First-principles data

Crystal; System; Method; Remark; Result
amorphous InGaZnO4 of low density (5.53 g/cm³); "O atom (neighbours Ga at 1.83 Å (which has 4 O), Ga at 1.92 Å (4 O), In at 2.06 Å (5 O); 1.38 Å from the defect) at an O vacancy (charge +2; the missing O was bonded to 1 In, 2 Ga and 1 Zn; nearest metals Ga at 2.1 Å, Ga at 2.2 Å, In at 2.5 Å, Zn at 2.8 Å and Ga at 3.7 Å), 1 eV broadening, energy scale calibrated to ZnO's measured peak"; r2SCAN with a full core hole; "not checked against measurements; a learned potential made the glass"; "O K-edge σ_abs at peak 1 of 5 1.04 Mb; O K-edge XANES peak height (absolute cross section, 2nd of 5 peaks) 0.82 Mb; O K-edge XANES intensity at the top of peak 3 of 5 (as a cross section) 0.63 Mb; oxygen K-edge X-ray absorption cross section at peak 4 of 5 0.53 Mb; oxygen K-edge X-ray absorption cross section at peak 5 of 5 0.52 Mb"
amorphous In-Zn oxide (In:Zn = 1:1); "O atom (of a hydroxyl; neighbours In at 2.09 Å (which has 5 O), Zn at 2.21 Å (5 O), In at 2.24 Å (6 O); H at 1.005 Å; 1.0 Å from the defect) at interstitial H (charge +1; as a hydroxyl; nearest metals In at 2.5 Å, In at 2.7 Å, In at 2.7 Å, Zn at 2.8 Å and Zn at 2.9 Å), 1 eV broadening, energy scale calibrated to ZnO's measured peak"; r2SCAN with a full core hole; "not checked against measurements; a learned potential made the glass; includes a lasting rearrangement of the glass"; σ_peak of the O K-edge absorption (single peak) 1.43 Mb
non-crystalline In-Ga oxide of metal composition In:Ga = 3:1; O atom (neighbours Ga at 1.85 Å (which has 4 O), In at 2.11 Å (6 O), In at 2.20 Å (6 O)), no defects, quench #3, broadening = 1 eV, energy calibrated to expt. ZnO peak; r2SCAN with half a core hole; "not checked against measurements; a learned potential made the glass"; "O K-edge σ_abs at peak 1 of 2 1.10 Mb; O K-edge XANES peak height (absolute cross section, 2nd of 2 peaks) 0.89 Mb"
amorphous In-Ga-Zn oxide (In:Ga:Zn = 4:1:1); O atom (neighbours Zn at 2.05 Å (which has 4 O), Ga at 2.05 Å (5 O), In at 2.17 Å (5 O), In at 2.23 Å (5 O)), defect-free, quenched sample 4, 1 eV broadening, energy scale calibrated to ZnO's measured peak; r2SCAN with half a core hole; "not checked against measurements; a learned potential made the glass"; "O K-edge σ_abs at peak 1 of 3 1.06 Mb; O K-edge XANES peak height (absolute cross section, 2nd of 3 peaks) 0.86 Mb; O K-edge XANES intensity at the top of peak 3 of 3 (as a cross section) 0.75 Mb"
amorphous In-Ga-Zn oxide (In:Ga:Zn = 3:1:2); O atom (neighbours Zn at 1.88 Å (which has 4 O), Zn at 1.91 Å (4 O), In at 2.14 Å (6 O)), defect-free, quenched sample 2, 1 eV broadening, energy scale calibrated to ZnO's measured peak; r2SCAN with a full core hole; "not checked against measurements; a learned potential made the glass"; "O K-edge σ_abs at peak 1 of 3 1.11 Mb; O K-edge XANES peak height (absolute cross section, 2nd of 3 peaks) 0.57 Mb; O K-edge XANES intensity at the top of peak 3 of 3 (as a cross section) 0.44 Mb"
amorphous In-Ga-Zn oxide (In:Ga:Zn = 1:2:1); O atom (neighbours Ga at 1.86 Å (which has 4 O), Zn at 1.97 Å (4 O), Ga at 2.14 Å (5 O), In at 2.37 Å (6 O)), defect-free, quenched sample 3, 1 eV broadening, energy scale calibrated to ZnO's measured peak; LAK with a full core hole on r2SCAN geometries; "not checked against measurements; a learned potential made the glass"; "O K-edge σ_abs at peak 1 of 3 0.95 Mb; O K-edge XANES peak height (absolute cross section, 2nd of 3 peaks) 0.79 Mb; O K-edge XANES intensity at the top of peak 3 of 3 (as a cross section) 0.36 Mb"
amorphous In-Ga-Zn oxide (In:Ga:Zn = 1:1:4); "O atom (of a hydroxyl; neighbours Zn at 2.04 Å (which has 5 O), Zn at 2.05 Å (4 O), In at 2.14 Å (5 O); H at 0.991 Å; 0.99 Å from the defect) at interstitial H (charge +1; as a hydroxyl; nearest metals In at 2.5 Å, Zn at 2.5 Å, Zn at 2.5 Å, Zn at 2.7 Å and In at 2.8 Å), 1 eV broadening, energy scale calibrated to ZnO's measured peak"; r2SCAN with half a core hole; "not checked against measurements; a learned potential made the glass; includes a lasting rearrangement of the glass"; "O K-edge σ_abs at peak 1 of 3 0.87 Mb; O K-edge XANES peak height (absolute cross section, 2nd of 3 peaks) 1.34 Mb; O K-edge XANES intensity at the top of peak 3 of 3 (as a cross section) 0.45 Mb"
amorphous phase of In-Ga-Zn-O with 1:1:2 cation stoichiometry; O atom (neighbours Ga at 1.82 Å (which has 4 O), Zn at 1.94 Å (4 O), In at 2.19 Å (5 O)), no defects, quench no. 3, restructured to lower energy, spectral broadening 1 eV, energy calibration based on the experimental peak position of ZnO; r2SCAN with half a core hole; "not checked against measurements; a learned potential made the glass"; "O K-edge σ_abs at peak 1 of 3 1.26 Mb; O K-edge XANES peak height (absolute cross section, 2nd of 3 peaks) 1.04 Mb; O K-edge XANES intensity at the top of peak 3 of 3 (as a cross section) 1.12 Mb"
amorphous phase of In-Ga-Zn-O with 5:1:3 cation stoichiometry; O atom (neighbours Zn at 1.91 Å (which has 4 O), In at 2.10 Å (5 O), Zn at 2.19 Å (5 O), In at 2.34 Å (6 O)), no defects, quench #4, broadening = 1 eV, energy calibrated to expt. ZnO peak; r2SCAN with a full core hole; "not checked against measurements; a learned potential made the glass"; "O K-edge σ_abs at peak 1 of 4 0.91 Mb; O K-edge XANES peak height (absolute cross section, 2nd of 4 peaks) 0.65 Mb; O K-edge XANES intensity at the top of peak 3 of 4 (as a cross section) 0.55 Mb; oxygen K-edge X-ray absorption cross section at peak 4 of 4 0.50 Mb"
amorphous phase of In-Ga-Zn-O with 4:2:3 cation stoichiometry; O atom (neighbours Ga at 1.84 Å (which has 4 O), Ga at 1.84 Å (4 O), Zn at 1.99 Å (4 O)), no defects, quench #3, broadening = 1 eV, energy calibrated to expt. ZnO peak; r2SCAN with a full core hole; "not checked against measurements; a learned potential made the glass"; "O K-edge σ_abs at peak 1 of 2 1.29 Mb; O K-edge XANES peak height (absolute cross section, 2nd of 2 peaks) 0.39 Mb"
amorphous In-Ga-Zn oxide (In:Ga:Zn = 1:3:2); "O atom (neighbours Ga at 1.89 Å (which has 3 O), Zn at 1.98 Å (4 O), Zn at 2.06 Å (5 O), Zn at 2.08 Å (5 O); 2.72 Å from the defect) at an O vacancy (charge 0; the missing O was bonded to 3 Ga; nearest metals Ga at 1.4 Å, Ga at 1.6 Å, Ga at 3.3 Å, Zn at 3.3 Å and Zn at 3.3 Å), 1 eV broadening, energy scale calibrated to ZnO's measured peak"; r2SCAN with half a core hole; "not checked against measurements; a learned potential made the glass"; "O K-edge σ_abs at peak 1 of 3 0.91 Mb; O K-edge XANES peak height (absolute cross section, 2nd of 3 peaks) 0.85 Mb; O K-edge XANES intensity at the top of peak 3 of 3 (as a cross section) 1.23 Mb"
amorphous In-Ga-Zn oxide (In:Ga:Zn = 3:1:1); O atom (neighbours Zn at 2.00 Å (which has 4 O), In at 2.10 Å (5 O), In at 2.16 Å (6 O), In at 2.53 Å (6 O)), defect-free, quenched sample 4, 1 eV broadening, energy scale calibrated to ZnO's measured peak; r2SCAN with a full core hole; "not checked against measurements; a learned potential made the glass"; "O K-edge σ_abs at peak 1 of 3 1.21 Mb; O K-edge XANES peak height (absolute cross section, 2nd of 3 peaks) 0.81 Mb; O K-edge XANES intensity at the top of peak 3 of 3 (as a cross section) 0.47 Mb"
glassy In2O3; "O atom (neighbours In at 2.13 Å (which has 6 O), In at 2.15 Å (5 O), In at 2.18 Å (6 O), In at 2.43 Å (5 O); 3.04 Å from the defect) at an O vacancy (charge +2; the missing O was bonded to 3 In; nearest metals In at 2.1 Å, In at 2.5 Å, In at 3.3 Å, In at 3.4 Å and In at 3.5 Å), spectral broadening 1 eV, measured ZnO peak used as the energy calibration standard"; LAK with a full core hole on r2SCAN geometries; "not checked against measurements; a learned potential made the glass; includes a lasting rearrangement of the glass"; "O K-edge σ_abs at peak 1 of 3 0.92 Mb; O K-edge XANES peak height (absolute cross section, 2nd of 3 peaks) 0.83 Mb; O K-edge XANES intensity at the top of peak 3 of 3 (as a cross section) 0.34 Mb"
non-crystalline In-Zn oxide of metal composition In:Zn = 1:3; O atom (neighbours Zn at 1.96 Å (which has 4 O), Zn at 1.98 Å (4 O), Zn at 2.00 Å (4 O), Zn at 2.00 Å (4 O)), no defects, quench #4, broadening = 1 eV, energy calibrated to expt. ZnO peak; LAK with a full core hole on r2SCAN geometries; "not checked against measurements; a learned potential made the glass"; "O K-edge σ_abs at peak 1 of 4 1.06 Mb; O K-edge XANES peak height (absolute cross section, 2nd of 4 peaks) 0.46 Mb; O K-edge XANES intensity at the top of peak 3 of 4 (as a cross section) 0.40 Mb; oxygen K-edge X-ray absorption cross section at peak 4 of 4 0.36 Mb"
amorphous phase of In-Ga-Zn-O with 10:1:1 cation stoichiometry; "O atom (of a hydroxyl; neighbours In at 2.12 Å (which has 6 O), In at 2.27 Å (5 O), In at 2.31 Å (6 O); H at 1.002 Å; 1.0 Å from the defect) at interstitial H (charge +1; as a hydroxyl; nearest metals In at 2.7 Å, In at 2.7 Å, In at 2.8 Å, In at 2.8 Å and In at 2.9 Å), spectral broadening 1 eV, measured ZnO peak used as the energy calibration standard"; LAK with a full core hole on r2SCAN geometries; "not checked against measurements; a learned potential made the glass"; "O K-edge σ_abs at peak 1 of 2 0.84 Mb; O K-edge XANES peak height (absolute cross section, 2nd of 2 peaks) 1.33 Mb"
amorphous phase of In-Ga-Zn-O with 1:3:6 cation stoichiometry; O atom (neighbours Ga at 1.89 Å (which has 5 O), Zn at 1.99 Å (4 O), In at 2.13 Å (6 O), In at 2.48 Å (6 O)), no defects, quench #4, broadening = 1 eV, energy calibrated to expt. ZnO peak; r2SCAN with a full core hole; "not checked against measurements; a learned potential made the glass"; "O K-edge σ_abs at peak 1 of 3 0.91 Mb; O K-edge XANES peak height (absolute cross section, 2nd of 3 peaks) 0.88 Mb; O K-edge XANES intensity at the top of peak 3 of 3 (as a cross section) 0.80 Mb"
non-crystalline In-Ga oxide of metal composition In:Ga = 1:1; O atom (neighbours Ga at 1.86 Å (which has 5 O), Ga at 1.86 Å (4 O), In at 2.26 Å (6 O), In at 2.53 Å (7 O)), no defects, quench #4, broadening = 1 eV, energy calibrated to expt. ZnO peak; LAK with a full core hole on r2SCAN geometries; "not checked against measurements; a learned potential made the glass"; "O K-edge σ_abs at peak 1 of 3 1.05 Mb; O K-edge XANES peak height (absolute cross section, 2nd of 3 peaks) 0.98 Mb; O K-edge XANES intensity at the top of peak 3 of 3 (as a cross section) 0.56 Mb"
glassy Ga2O3; O atom (neighbours Ga at 1.85 Å (which has 4 O), Ga at 1.94 Å (4 O), Ga at 1.99 Å (5 O)), no defects, quench #3, broadening = 1 eV, energy calibrated to expt. ZnO peak; LAK with a full core hole on r2SCAN geometries; "not checked against measurements; a learned potential made the glass"; "O K-edge σ_abs at peak 1 of 2 1.41 Mb; O K-edge XANES peak height (absolute cross section, 2nd of 2 peaks) 0.84 Mb"
amorphous In-Ga-Zn oxide (In:Ga:Zn = 5:1:6); "O atom (of a hydroxyl; neighbours In at 2.10 Å (which has 4 O), In at 2.26 Å (6 O); H at 0.979 Å; 0.98 Å from the defect) at interstitial H (charge +1; as a hydroxyl; nearest metals Zn at 2.5 Å, Zn at 2.6 Å, In at 2.6 Å, In at 2.6 Å and In at 2.8 Å), 1 eV broadening, energy scale calibrated to ZnO's measured peak"; LAK with a full core hole on r2SCAN geometries; "not checked against measurements; a learned potential made the glass"; "O K-edge σ_abs at peak 1 of 2 1.31 Mb; O K-edge XANES peak height (absolute cross section, 2nd of 2 peaks) 0.43 Mb"